compound & space group & case & method & remark & largest atomic moment, m$_{max}$ [μB] & lowest signed atom-resolved magnetic moment (positive along the largest moment) [μB] & sum of local magnetic moments per 5-atom cell [μB] \\
\hline
intermetallic Ru$_2$Al$_3$ & I4/mmm, No. 139 & free-standing [110] nanowire (d = 0.44 nm), wire stoichiometry Al$_3$Ru$_2$, 5 atoms in the 1D unit cell & r2SCAN & magnetic here, unlike the bulk, perhaps spuriously; functionals differ widely on its moments; its moments gain little, and may vanish with more k-points & 0.51 & -0.02 & 0.75 \\